With LDA, we obtain for ordered Hf0.5Zr0.5O2 [I4_1/a, No. 88] (remark: doubtful: it includes the strain energy of another functional's geometry) a HfO2–ZrO2 mixing energy (P42/nmc endmembers as reference) of 0.693 meV per atom.